Sc6GeTe2Se3 (C2/m) was studied in r²SCAN, where its mean Bader charge on scandium atoms equals 1.57 e, its mean Bader charge on germanium atoms equals -2.07 e, its mean Bader charge on tellurium atoms equals -1.37 e and its mean Bader charge on selenium atoms equals -1.54 e.
Within r²SCAN, Ba₂RhPt (Amm2, orthorhombic) is found to have a mean Bader charge on barium atoms of 1.16 e, a mean Bader charge on rhodium atoms of -1.01 e and a mean Bader charge on platinum atoms of -1.31 e.
Sc3Ni8Zn (R3m) was studied in r²SCAN, where its mean Bader charge on scandium atoms equals 1.54 e, its mean Bader charge on nickel atoms equals -0.59 e and its mean Bader charge on zinc atoms equals 0.08 e.
Within r2SCAN+rVV10, LaCmPo₆ (Amm2, orthorhombic) is found to have a mean Bader charge on lanthanum atoms of 1.59 e, an average Bader charge of Cm of 1.53 e and a mean Bader charge on polonium atoms of -0.52 e.
La3Mg4Zn4 (Immm) was studied in r²SCAN, where its mean Bader charge on lanthanum atoms equals 1.16 e, its mean Bader charge on magnesium atoms equals 1.27 e and its mean Bader charge on zinc atoms equals -2.14 e.
Within r²SCAN, Nb3PdCu (I4mm) is found to have a mean Bader charge on niobium atoms of 0.42 e, a mean Bader charge on palladium atoms of -0.86 e and a mean Bader charge on copper atoms of -0.39 e.
C₃₂H₁₆GeI₂N₈ (P1̄, triclinic) was studied in r2SCAN+rVV10, where its mean Bader charge on germanium atoms equals 2.00 e, its mean Bader charge on carbon atoms equals 0.27 e, its mean Bader charge on nitrogen atoms equals -1.35 e, its mean Bader charge on hydrogen atoms equals 0.07 e and its mean Bader charge on iodine atoms equals -0.46 e.
Within r²SCAN, SrSc4O6 (Cmcm) is found to have a mean Bader charge on strontium atoms of 1.56 e, a mean Bader charge on scandium atoms of 1.84 e and a mean Bader charge on oxygen atoms of -1.49 e.
Within r²SCAN, Ca₂AuSn₂ (C2/m, monoclinic) is found to have a mean Bader charge on calcium atoms of 1.39 e, a mean Bader charge on gold atoms of -1.30 e and a mean Bader charge on tin atoms of -0.74 e.
Within r²SCAN, Pd₅Bi₂Se₂ (C2/m, monoclinic) is found to have a mean Bader charge on palladium atoms of -0.14 e, a mean Bader charge on bismuth atoms of 0.66 e and a mean Bader charge on selenium atoms of -0.31 e.
Within r²SCAN, YAuAs₂ (Cmce, orthorhombic) is found to have a mean Bader charge on yttrium atoms of 1.79 e, a mean Bader charge on gold atoms of -0.29 e and a mean Bader charge on arsenic atoms of -0.75 e.
Within r²SCAN, VNi4Zn (C2/m) is found to have a mean Bader charge on vanadium atoms of 0.98 e, a mean Bader charge on nickel atoms of -0.31 e and a mean Bader charge on zinc atoms of 0.26 e.